[HSE06 ΔSCF on r2SCAN geometries] diamond-cubic Ge, nearest-neighbor Sb_Ge–N_Ge pair, at the measured lattice, charge 0, atom: Sb with 3 Ge at 2.61 to 2.62 Å and 1 N at 3.13 Å, part of the defect (remark: such values missed their lab check, which had only other elements; one k-point can split like atoms by about 0.3 eV): Sb 3d BE shift referenced to the antimony-on-germanium defect with charge +1 = -1.00 eV
[PBEsol ΔSCF on r2SCAN geometries] rutile GeO2 (P42/mnm), nearest-neighbor Sb_Ge–As_Ge pair, charge 0, atom: Sb with 6 O at 1.91 to 1.97 Å, part of the defect (remark: such values missed their lab check, which had only other elements): Sb 3d BE shift referenced to the antimony-on-germanium defect with charge +1 = -0.69 eV